Crystal	System	Functional	Remark	Molecular adsorption energy (negative if bound) [eV]
methylated amorphous SiO$_2$ with 2.8 Si-CH$_3$/nm² and 1.4 OH/nm² (model of SiOCH)	(2,4-dimethylpentadienyl)(ethylcyclopentadienyl)ruthenium adsorbed, simulation cell cross-section 1.45 nm²	ωB97M-V//r2SCAN+rVV10	not checked against measurements; one patch of a glass that a learned potential made; the slab may have a lower form	-1.09